[rigid-ion Morse (force field)] Sr₂ZrSnO₆ (space group I4/m, #87), (001)-plane biaxial strain: +0.75%: energy difference ΔE with respect to the unstrained lattice = 1.405 meV per atom, average in-plane stress (σ_xx + σ_yy)/2 (tensile > 0) = 2.163 GPa
[EAM (force field)] TiW (space group Cmmm), +1.2% shear strain between [010] and [100]: energy difference ΔE with respect to the unstrained lattice = 0.827 meV per atom, shearing stress = 1.315 GPa
[PBE] In₂PAs (space group I-42d, #122), +1% strain applied along the [001] axis: energy difference ΔE with respect to the unstrained lattice = 0.372 meV per atom, uniaxial stress (+ tensile, − compressive) = 0.493 GPa
[PET-MAD-S 1.6 (machine-learned potential)] Cd2Sn2SSe3 (space group R3m), +1% biaxial strain in the (10-10) plane: energy difference ΔE with respect to the unstrained lattice = 1.475 meV per atom, average in-plane stress (σ_xx + σ_yy)/2 (tensile > 0) = 0.910 GPa